Computed values

formula & symmetry & system & measured & theory & calculated band gap [eV] \\
\hline
Mo2CoB2 & Immm & +1% biaxial strain in the (001) plane, other dimensions held & - & PBEsol & 0.0 \\
ordered Sr$_{0.5}$Ca$_{0.5}$O$_2$ & C2 & - & - & rSCAN & 3.4 \\
TlAuI$_2$ & C2/m & uniaxial strain ∥ [001]: +1%, transverse dimensions constant & - & DD-r2SCANH & 3.1 \\
Ba$_2$Sb & Fm$\bar{3}$m & - & - & HISS+SOC & 0.0 \\
ordered Cd$_{0.5}$Hg$_{0.5}$Se & I$\bar{4}$2d & - & - & HISS & 1.0 \\
SrNi$_2$Ge & P6$_3$/mmc & - & - & HSE06 & 0.0 \\
NbWSSe$_3$ & P3m1 & P = 8 GPa & - & HISS & 0.0 \\
Rb2CdZnF6 & Fm-3m & - & - & HSE06 & 5.6 \\
ReAlSi & P4/nmm & - & - & LDA & 0.4 \\
ordered Sn$_{0.75}$Ge$_{0.25}$Se & Cm & P = 1 GPa & - & LDA & 0.4 \\
Zn$_2$Ge$_2$P$_3$Sb & C2 & - & - & HSE06 & 1.4 \\
Sn$_2$OBr$_2$ & C2/m & - & - & optB86b-vdW & 2.2 \\
Ta2CrIr & P4/mmm & -1.2% biaxial strain in the (001) plane & - & r2SCAN-L & 0.0 \\
Sr$_2$PtO$_4$ & Cmmm & - & - & DD-RSH-CAM & 4.3 \\
InGa4As5 & I-4 & on the lattice of InGa4P5 & Ga0.8In0.2As (alloy, F-43m): band gap 1.13 eV (film, 300 K, direct, epitaxial single crystal on (100) GaAs, n = 1e17 to 1e18 cm-3, electroreflectance) & PBEsol+D3 & 1.1 \\
monoclinic Au₂TeS₃ & Cc, no. 9 & - & - & mBEEF & 1.0 \\